Computed values

TiO2-II in Pbcn; G0W0 with the Bethe-Salpeter equation (from r²SCAN); lowest direct exciton energy (G0W0+BSE): 3.85 eV; calculated binding energy of the exciton associated with the optical gap: 0.45 eV
silver technetium chloride AgTcCl6 in Pc; r²SCAN+rVV10; formation energy from the elements: -0.86 eV/atom